First-principles data

crystal & symmetry & case & method & remark & result \\
\hline
BaNi2Ge & R-3m & - & DFT (PBEsol) & - & lowest zone-center optical phonon frequency (negative if imaginary) 53.45 cm^-1 \\
Zr2Al3 & Fdd2 & (100) surface, 11.9 Å film & r2SCAN meta-GGA & - & avg. NN distance r_NN 2.732 angstrom; slab thickness between the outermost nuclei 10.87 angstrom; minimum distance between any two atoms 2.628 angstrom \\
Ga₆N₅Sb & Pm & neutral N_Ga (site 1 of 6), 24-atom supercell, elemental reference states & r2SCAN meta-GGA & - & formation energy 1.89 eV \\
K₂BaCd₂Te₄ & P1̄ & Cu_Cd, substitution level 1/6 & HSE06 hybrid DFT & doubtful: it includes the strain energy of another functional's geometry & substitution energy E_sub 1.61 eV \\
Sc4WRu5 & P4/mmm & - & r2SCAN meta-GGA & - & unit-cell parameter a 3.156 angstrom; cell parameter along the c axis 16.05 angstrom; calculated density 9.026 g/cm³; avg. NN distance r_NN 2.700 angstrom; minimum distance between any two atoms 2.670 angstrom \\
Cu₄ZnCdAl₂Te₈ & Amm2 & - & BLYP & - & electronic density of states near the Fermi level (within about 0.4 eV) 0.472 states/eV per atom \\
KLaNb₂O₆ & I4̄2m & (1 0 0) face, 11.3 Å thick layer & r2SCAN meta-GGA & - & avg. NN distance r_NN 2.091 angstrom; slab thickness between the outermost nuclei 10.52 angstrom; minimum distance between any two atoms 1.899 angstrom \\
Mg9LaRh3 & P-1 & neutral Mg vacancy (next to 1 La, 6 Mg and 3 Rh), 26-atom cell & r2SCAN+SOC & - & electronic density of states near the Fermi level (within about 0.4 eV) 0.509 states/eV per atom \\
Ca₂BiAs & P4/mmm & (1 1 0) face, 10.0 Å thick layer & r2SCAN+SOC & - & surface energy σ 0.53 J/m² \\
Ba3Pt3Ga & P-1 & Sr substituting for Ba (next to 2 Ga and 6 Pt), 1 in 12 & HSE06 hybrid DFT & - & substitution energy E_sub -0.06 eV \\
Sc₄InGaN₂ & P6̄m2 & - & DFT (PBEsol) & - & electronic density of states near the Fermi level (within about 0.4 eV) 0.529 states/eV per atom \\
SrGeN2 & I-42d & neutral Ge-on-Sr antisite, 32-atom cell & HSE06 hybrid DFT & - & theoretical largest spacing between adjacent energy levels near the Fermi level 2.519 eV; theoretical energy separation between the highest filled and lowest empty states 2.519 eV \\
rhodium metal & Fm3̄m & (0 0 1) face, 17.0 Å thick layer & r2SCAN meta-GGA & - & surface energy σ 2.60 J/m² \\
BaIrSbO₆ & P312 & neutral Hᵢ, 27-atom supercell, elemental reference states & DFT (PBEsol) & - & formation energy -0.71 eV \\
MoIr2 & Cmcm & (001) surface, 10.9 Å film & HSE06 hybrid DFT & - & theoretical E_gap 0.00 eV \\
CrPt₃ & P6₃/mmc & (0001) face, 4.5 Å thick layer & DFT (PBEsol) & - & electronic density of states near the Fermi level (within about 0.2 eV) 1.643 states/eV per atom; DOS spin polarization near E_F 35.61 %; maximum local spin moment 2.796 μ_B \\